DFT results

compound; space group; case; theory; remark; result
MgCd3Hg2Te6; P3m1; -; MACE-MPA-0 (machine-learned potential); -; "shear modulus (Hill average) 12.21 GPa; Young's modulus (Hill average) 32.63 GPa; elastic constant C11 51.54 GPa; elastic constant C12 28.52 GPa; elastic constant C13 20.36 GPa; elastic constant C33 57.36 GPa"
CdCo3Al2; P4/mmm; -; PET-OMat-S (machine-learned potential); -; "shear modulus (Hill average) 85.25 GPa; Young's modulus (Hill average) 214.2 GPa; elastic constant C11 235.9 GPa; elastic constant C12 100.4 GPa; elastic constant C13 108.5 GPa; elastic constant C33 211.8 GPa"
Sr3GeO; Imma; -; MACE-MPA-0 (machine-learned potential); -; "shear modulus (Hill average) 28.29 GPa; Young's modulus (Hill average) 70.86 GPa; Poisson's ratio (Hill average) 0.252; longitudinal speed of sound in a polycrystal 4.343 km/s; transverse speed of sound in a polycrystal 2.501 km/s; elastic Debye temperature 279.8 K"
Ag7Si; Fm-3m; -; MACE-MPA-0 (machine-learned potential); -; "shear modulus (Hill average) 22.83 GPa; Young's modulus (Hill average) 62.65 GPa; elastic constant C11 97.36 GPa; elastic constant C12 73.85 GPa; elastic constant C44 35.52 GPa; Poisson's ratio (Hill average) 0.372"
CdInAsS; R3m; -; PBEsol; -; "shear modulus (Hill average) 22.06 GPa; Young's modulus (Hill average) 58.75 GPa; elastic constant C11 94.15 GPa; elastic constant C12 43.44 GPa; elastic constant C13 37.00 GPa; elastic constant C33 99.48 GPa"
Mo5Pt3; Cmmm; -; PET-MAD-S 1.6 (machine-learned potential); -; "shear modulus (Hill average) 123.1 GPa; Young's modulus (Hill average) 319.1 GPa; Poisson's ratio (Hill average) 0.296; longitudinal speed of sound in a polycrystal 5.402 km/s; transverse speed of sound in a polycrystal 2.909 km/s; elastic Debye temperature 390.4 K"
BaSrBiBr; R-3m; -; PET-MAD-S 1.6 (machine-learned potential); -; "shear modulus (Hill average) 11.70 GPa; Young's modulus (Hill average) 30.33 GPa; elastic constant C11 40.39 GPa; elastic constant C12 21.55 GPa; elastic constant C13 17.54 GPa; elastic constant C33 32.48 GPa"
YInSe3; R3c; -; SevenNet-0 (machine-learned potential); -; "shear modulus (Hill average) 12.89 GPa; Young's modulus (Hill average) 35.79 GPa; elastic constant C11 76.06 GPa; elastic constant C12 52.19 GPa; elastic constant C13 40.16 GPa; elastic constant C33 67.40 GPa"
TiPd5P; P4/mmm; -; PET-OMat-S (machine-learned potential); -; "shear modulus (Hill average) 58.35 GPa; Young's modulus (Hill average) 156.6 GPa; elastic constant C11 221.8 GPa; elastic constant C12 141.5 GPa; elastic constant C13 130.1 GPa; elastic constant C33 240.6 GPa"
NaAlSnSe4; I-4; -; PBEsol; -; "shear modulus (Hill average) 8.39 GPa; Young's modulus (Hill average) 21.83 GPa; elastic constant C11 36.22 GPa; elastic constant C12 9.50 GPa; elastic constant C13 15.12 GPa; elastic constant C33 18.87 GPa"
Mg4STeSe2; Amm2; -; LDA+SOC; -; "shear modulus (Hill average) 15.29 GPa; Young's modulus (Hill average) 41.51 GPa; highest zone-centre vibration of the computed cell 323.6 cm⁻¹; energy of mixing from Mg4STe3 and Mg4SSe3 in the Amm2 structure 15.84 meV/atom; Poisson's ratio (Hill average) 0.358; longitudinal speed of sound in a polycrystal 4.565 km/s"
B2Al2PSb2As; C2; -; PBEsol; -; "shear modulus (Hill average) 52.92 GPa; Young's modulus (Hill average) 131.8 GPa; Poisson's ratio (Hill average) 0.245; Vickers hardness (empirical estimate) 7.992 GPa; longitudinal speed of sound in a polycrystal 5.908 km/s"
stannite-type Cu2CdSnS4; -; -; PBEsol; -; "shear modulus (Hill average) 25.20 GPa; Young's modulus (Hill average) 67.96 GPa; elastic constant C11 95.10 GPa; elastic constant C12 66.60 GPa; elastic constant C13 63.87 GPa; elastic constant C33 93.87 GPa"
Y2Ga3N5; Imm2; -; PET-MAD-S 1.6 (machine-learned potential); -; "shear modulus (Hill average) 84.65 GPa; Young's modulus (Hill average) 214.6 GPa; Poisson's ratio (Hill average) 0.268; longitudinal speed of sound in a polycrystal 6.690 km/s; transverse speed of sound in a polycrystal 3.768 km/s; elastic Debye temperature 534.5 K"
Ca2HfZrSb4; P2/m; -; PET-OMat-S (machine-learned potential); -; "shear modulus (Hill average) 26.42 GPa; Young's modulus (Hill average) 68.56 GPa; Poisson's ratio (Hill average) 0.298; longitudinal speed of sound in a polycrystal 3.861 km/s; transverse speed of sound in a polycrystal 2.072 km/s; elastic Debye temperature 226.2 K"
Cs2KMoBrF5; I4mm; -; HSEsol; -; "shear modulus (Hill average) 8.56 GPa; Young's modulus (Hill average) 22.54 GPa; highest zone-centre vibration of the computed cell 495.6 cm⁻¹; largest spin moment on one atom 1.936 μB; Poisson's ratio (Hill average) 0.316; longitudinal speed of sound in a polycrystal 2.786 km/s"
La4Y4Bi3Sb; I4mm; -; PET-MAD-S 1.6 (machine-learned potential); -; "shear modulus (Hill average) 27.52 GPa; Young's modulus (Hill average) 70.87 GPa; highest zone-centre vibration of the computed cell 172.7 cm⁻¹; energy of mixing from LaYBi and LaYSb in the P4/nmm structure 1.369 meV/atom; Poisson's ratio (Hill average) 0.288; longitudinal speed of sound in a polycrystal 3.584 km/s"
Sr2CdO2ClBr; I4mm; -; MACE-MPA-0 (machine-learned potential); -; "shear modulus (Hill average) 22.20 GPa; Young's modulus (Hill average) 57.59 GPa; elastic constant C11 108.2 GPa; elastic constant C12 52.16 GPa; elastic constant C13 21.78 GPa; elastic constant C33 55.09 GPa"
Mn2FePb; P4/mmm; -; HSE06; doubtful; "shear modulus (Hill average) 36.63 GPa; Young's modulus (Hill average) 93.56 GPa; elastic constant C11 114.8 GPa; elastic constant C12 39.32 GPa; elastic constant C13 47.37 GPa; elastic constant C33 135.3 GPa"
Mg2Ag2Ga2SeS5; P1; -; PBEsol; -; "shear modulus (Hill average) 17.87 GPa; Young's modulus (Hill average) 48.97 GPa; highest zone-centre vibration of the computed cell 384.9 cm⁻¹; energy of mixing from MgAgGaSe3 and MgAgGaS3 in the Cm structure -4.701 meV/atom; Poisson's ratio (Hill average) 0.370; longitudinal speed of sound in a polycrystal 4.640 km/s"
ZrInZn2; P4/mmm; -; PET-OMAD-S (machine-learned potential); -; "shear modulus (Hill average) 54.33 GPa; Young's modulus (Hill average) 137.2 GPa; elastic constant C11 145.8 GPa; elastic constant C12 73.10 GPa; elastic constant C13 69.88 GPa; elastic constant C33 148.6 GPa"
NbMoGe4; C2/m; -; PET-OMat-S (machine-learned potential); -; "shear modulus (Hill average) 108.4 GPa; Young's modulus (Hill average) 258.5 GPa; Poisson's ratio (Hill average) 0.192; longitudinal speed of sound in a polycrystal 5.857 km/s; transverse speed of sound in a polycrystal 3.615 km/s; elastic Debye temperature 471.2 K"
YPdP; P63/mmc; -; vdW-DF3-opt2; -; "shear modulus (Hill average) 49.47 GPa; Young's modulus (Hill average) 130.6 GPa; elastic constant C11 225.0 GPa; elastic constant C12 119.3 GPa; elastic constant C13 76.65 GPa; elastic constant C33 142.7 GPa"
AuRhSe2; R-3m; -; PET-OMAD-S (machine-learned potential); -; "shear modulus (Hill average) 23.56 GPa; Young's modulus (Hill average) 64.88 GPa; elastic constant C11 98.13 GPa; elastic constant C12 53.60 GPa; elastic constant C13 80.35 GPa; elastic constant C33 272.2 GPa"
HgCdS2; P3m1; -; PET-OMAD-S (machine-learned potential); -; "shear modulus (Hill average) 14.79 GPa; Young's modulus (Hill average) 40.97 GPa; elastic constant C11 80.60 GPa; elastic constant C12 53.36 GPa; elastic constant C13 43.24 GPa; elastic constant C33 92.95 GPa"
HfNbAs; P4/nmm; -; PET-OMAD-S (machine-learned potential); doubtful: the cell is unstable against strain in DFT; "shear modulus (Hill average) 39.39 GPa; Young's modulus (Hill average) 109.0 GPa; elastic constant C11 187.8 GPa; elastic constant C12 182.5 GPa; elastic constant C13 89.80 GPa; elastic constant C33 308.3 GPa"
MgAgAs-type LuNiSb; -; under 8 GPa; PBEsol; -; "shear modulus (Hill average) 80.45 GPa; Young's modulus (Hill average) 203.1 GPa; elastic constant C11 269.3 GPa; elastic constant C12 78.59 GPa; elastic constant C44 71.80 GPa"
Y2SnSe4; C2/m; -; LDA; -; "shear modulus (Hill average) 22.28 GPa; Young's modulus (Hill average) 57.74 GPa; Poisson's ratio (Hill average) 0.296; longitudinal speed of sound in a polycrystal 3.833 km/s; transverse speed of sound in a polycrystal 2.064 km/s"
Au4Se4Br3Cl; P1; -; HSE06+D3(BJ); -; "shear modulus (Hill average) 12.30 GPa; Young's modulus (Hill average) 31.85 GPa; highest zone-centre vibration of the computed cell 337.8 cm⁻¹; energy of mixing from AuSeCl and AuSeBr in the P-1 structure 0.702 meV/atom; Poisson's ratio (Hill average) 0.294; longitudinal speed of sound in a polycrystal 2.407 km/s"
ordered In0.2Al0.8Sb; I-4; -; PET-OMAD-S (machine-learned potential); -; "shear modulus (Hill average) 26.98 GPa; Young's modulus (Hill average) 68.39 GPa; elastic constant C11 79.37 GPa; elastic constant C12 31.37 GPa; elastic constant C13 36.81 GPa; elastic constant C33 72.64 GPa"
Gd3CuO6; P-1; -; SevenNet-l3i5+D3(BJ) (machine-learned potential); -; "shear modulus (Hill average) 53.20 GPa; Young's modulus (Hill average) 140.4 GPa; Poisson's ratio (Hill average) 0.319; longitudinal speed of sound in a polycrystal 5.053 km/s; transverse speed of sound in a polycrystal 2.603 km/s; elastic Debye temperature 365.8 K"
Hg4ZnS3Se2; R3m; -; PET-OMAD-S (machine-learned potential); -; "shear modulus (Hill average) 16.42 GPa; Young's modulus (Hill average) 44.93 GPa; elastic constant C11 82.61 GPa; elastic constant C12 43.90 GPa; elastic constant C13 40.58 GPa; elastic constant C33 95.52 GPa"